Computed values

When a Si atom (bonded to 2 Ni and Al of the surface) of reacted SiI4 (split into Si (on Al and Ni) and 4 × I (on Al and Ni)) on bare NiAl (110) substrate (coverage = 1.08/nm2) is calculated with r2SCAN ΔSCF on r2SCAN+rVV10 geometries (remark: its lab check passed, but had no case like this; other products may be lower), the E_B(Si 2p3/2) (E_F = 0, calibrated to one experimental line) is 98.58 eV.